DFT results

compound & theory & Ni-Cl bond length within the adsorbate [Å] \\
\hline
Ni(CH3)Cl adsorbed on Ni(111) & rev-vdW-DF2 & 2.17 \\